Ni substituting for Li (next to 3 Bi) in Li2Ba2SbBi (space group P-6m2) (1 in 8) was studied in r2SCAN, where its lattice constant a equals 4.895 angstrom, its lattice parameter c equals 9.379 angstrom, its mean dopant–neighbour distance over the 3 closest atoms equals 2.742 angstrom and its relative change in mean atomic volume equals -1.324 %.